An O atom (bonded to 2 Si at 1.62 Å with an angle of 148°; 2.5 Å from the defect's centre; 1.0 Å into the amorphous SiO2 from the interface) at interstitial H (charge +1; 0.7 Å into the Si from the interface) in a stack of SiO2 on Si(111) was studied in HSE06 (remark: one small model of the interface), where its q_IAO(O) in the ground state equals -0.89 e.